Simulation summary

Calculations on Zr3C2 (C2/m) with r²SCAN yield a formation energy per atom of -0.83 eV/atom.
With r2SCAN+rVV10, we obtain for Al₂CS (P3̄m1) a formation energy per atom of -0.73 eV/atom.
Calculations on CuCo₄GaO₈ (F4̄3m) with r²SCAN yield a formation energy per atom of -1.42 eV/atom.
Calculations on AcBi₁₆Sc₁₅O₄₈ (R3) with r2SCANh yield a formation energy per atom of -2.51 eV/atom.
Calculations on TaSn (Immm) with r²SCAN yield a formation energy per atom of 0.25 eV/atom.
Calculations on MgCu₄₇Sn₁₆ (Cm) with r²SCAN yield a formation energy per atom of 0.03 eV/atom.
Calculations on Li₂₄Nb₇WO₃₂ (Cm) with HSEsol yield a formation energy per atom of -2.51 eV/atom.
Calculations on MgNiGeO₄ (Imma) with r2SCAN+U yield a formation energy per atom of -2.13 eV/atom.
Calculations on Y₃HgTe₂ (P3̄m1) with r2SCAN+rVV10 yield a formation energy per atom of -1.24 eV/atom.
With r²SCAN, we obtain for ScPdZn (Cmcm) a formation energy per atom of -0.74 eV/atom.
Calculations on Y₂PtGe (P2₁/m) with r²SCAN yield a formation energy per atom of -1.20 eV/atom.
Calculations on HfIr₃B₄ (P6₃/m) with r²SCAN yield a formation energy per atom of -0.56 eV/atom.
With r²SCAN, we obtain for Pd₄B (C2/c) a formation energy per atom of -0.25 eV/atom.
With r²SCAN, we obtain for ErBiO₃ (Ibca) a formation energy per atom of -2.55 eV/atom.
Calculations on L21 PrAu₂In with GGA-PBEsol yield a formation energy per atom of -0.68 eV/atom.
With r2SCAN+rVV10, we obtain for YAg2In (Fm-3m) a formation energy per atom of -0.42 eV/atom.
Calculations on Li₅Ni₃Sn₂O₁₀ (P1) with r2SCAN+U yield a formation energy per atom of -1.81 eV/atom.
Calculations on Mn₂TaSe₆ (C2/m) with r2SCAN+rVV10 yield a formation energy per atom of -0.75 eV/atom.
With optB86b-vdW, we obtain for AlTe (P6₃/mmc) a formation energy per atom of -0.37 eV/atom.
Calculations on K₂PtC₂ (P3̄m1) with r2SCAN+rVV10 yield a formation energy per atom of -0.14 eV/atom.
With r2SCAN+rVV10, we obtain for In₄Se₃S (P6₃/mmc) a formation energy per atom of -0.66 eV/atom.
With r2SCAN+rVV10, we obtain for Cu₂ZnGeTe₂S₂ (C2) a formation energy per atom of -0.35 eV/atom.
With r²SCAN, we obtain for Ca₉Ge₃O₂ (P3̄m1) a formation energy per atom of -1.34 eV/atom.
With HSE, we obtain for MgSnAsP (I2₁2₁2₁) a formation energy per atom of -0.38 eV/atom.
Calculations on Ti₅Bi₄ (I4/m) with r²SCAN yield a formation energy per atom of -0.26 eV/atom.
With HSE, we obtain for LiFeGeO₄ (Imma) a formation energy per atom of -1.85 eV/atom.
With r2SCAN+rVV10, we obtain for Al₂SeO₆ (Pnnm) a formation energy per atom of -2.15 eV/atom.
Calculations on SrTiSi2O7 (P21/c) with r2SCAN+rVV10 yield a formation energy per atom of -3.27 eV/atom.
With r²SCAN, we obtain for CuCdAlTe₃ (Cm) a formation energy per atom of -0.46 eV/atom.
With r2SCANh, we obtain for La17Bi6InO36 (P1) a formation energy per atom of -2.97 eV/atom.
With r²SCAN, we obtain for Ba₃Ta₂O₈ (R3̄m) a formation energy per atom of -3.23 eV/atom.
Calculations on Nd2AgSe (R-3m) with r2SCAN+rVV10 yield a formation energy per atom of -1.11 eV/atom.